First-principles data

Compound  Symmetry  Case  Method  Remark  Mean density of states in a window of roughly ±0.2 eV centred on E_F [states/eV per atom]
ScTaB2  Pmn21, no. 31  -  DFT (PBEsol)  -  0.512
MoGeSi  I4mm, no. 107  ε_biax = +1.5% in the (001) plane, all other strains zero  DFT (PBEsol)  doubtful  0.121